First-principles data

Zr2W3Al in R-3m
functional: RPA@r²SCAN
ΔE_f: -0.1 eV atom⁻¹

trigonal Al3InSb2P2 in P3m1, #156
functional: rMS-RPBEl
ΔE_f: -0.3 eV atom⁻¹

trigonal GeSi6C in P3m1, #156
functional: DFT (r2SCAN)
ΔE_f: 0.3 eV atom⁻¹

tetragonal Ga4Ti2Zr in I4/mmm, #139
functional: PET-OMAD-S (machine-learned potential)
ΔE_f: -0.6 eV atom⁻¹

cubic HgRbTlTe in F-43m, #216
functional: DFT (PBEsol)
ΔE_f: -0.4 eV atom⁻¹

Sc3RhIn3Si2 in P-62m
functional: r²SCAN+D3(BJ)-ATM+SOC
ΔE_f: -0.7 eV atom⁻¹

AgLiCdO2 in P3m1
functional: DFT (PBEsol)
ΔE_f: -0.8 eV atom⁻¹

tetragonal PtTiZr in P4/nmm, #129
functional: r²SCAN-L
ΔE_f: -0.7 eV atom⁻¹

NbHfC in P3m1
functional: DFT (PBEsol)
ΔE_f: -0.6 eV atom⁻¹

Sr6Ag3AlSn2 in C2
functional: r²SCAN+D3(BJ)-ATM
ΔE_f: -0.4 eV atom⁻¹

monoclinic HgRb2Br3Cl in Cm, #8
functional: r²SCAN+SOC
ΔE_f: -1.5 eV atom⁻¹

HgTlGaSnBr4 in Cm
functional: DFT (r2SCAN)
ΔE_f: -0.8 eV atom⁻¹